Computed values

the (001) NbPtGe surface (No. 62) (film thickness 7.5 Å) was studied in DFT-PBEsol, where its D(E) averaged from about 0.2 eV below to about 0.2 eV above EF equals 0.796 states/eV per atom.
Within DFT-HSE06, a film with its surfaces parallel to the (110) planes of PdAuIn2 (thickness ~12 Å, Cu replacing the outermost In atoms) (remark: doubtful) is found to have a D(E) averaged from about 0.2 eV below to about 0.2 eV above EF of 0.254 states/eV per atom.
Within DFT-HSE06, the (100) LaRh2P2 surface (No. 139) (film thickness 8.3 Å) is found to have a D(E) averaged from about 0.2 eV below to about 0.2 eV above EF of 0.412 states/eV per atom.
A film with its surfaces parallel to the (100) planes of Ca2AlF8 (film thickness ~13 Å, plane indexed on the ordered lattice, Sr replacing the outermost Ca atoms) was studied in HISS, where its D(E) averaged from about 0.2 eV below to about 0.2 eV above EF equals 0.442 states/eV per atom.
TiTa6Nb2 (No. 164) was studied in r²SCAN+SOC, where its D(E) averaged from about 0.2 eV below to about 0.2 eV above EF equals 1.364 states/eV per atom.
Within EV93, the (010) MgTi4N5 surface (No. 71) (film thickness 6.3 Å) is found to have a D(E) averaged from about 0.2 eV below to about 0.2 eV above EF of 0.302 states/eV per atom.
Within DFT-PBEsol, a film with its surfaces parallel to the (100) planes of Ti2ZnAl3 (film thickness ~8 Å, plane indexed on the ordered lattice, Ga replacing the outermost Al atoms) is found to have a D(E) averaged from about 0.2 eV below to about 0.2 eV above EF of 0.649 states/eV per atom.
The (100) surface of CaFeSn3 (I4mm) (9.4 Å film) was studied in DFT-r2SCAN, where its D(E) averaged from about 0.2 eV below to about 0.2 eV above EF equals 0.605 states/eV per atom and its electron spin polarization in an energy window around EF equals -26.32 %.